DFT results

Compound; Case; Method; Remark; Core-level C 1s binding-energy shift (relative to C bonded to 2 H, N and C in gaseous SiH2(NEt2)2) [eV]
α-cristobalite SiO2(101) with 4.9 single silanols per nm²; "C atom (in C2H8NSi; bonded to 2 H, N and C) of the adsorbed product of the step O-SiH2(NEt2)* → O-SiH2(NHEt)* + CH2=CH2 (earlier: SiH2(NEt2)2 binds at O-H and loses NEt2 as HNEt2), coverage 0.61 per nm²"; PBEsol ΔSCF on r²SCAN+rVV10 geometries; "not checked against measurements; the product may have lower forms"; 0.49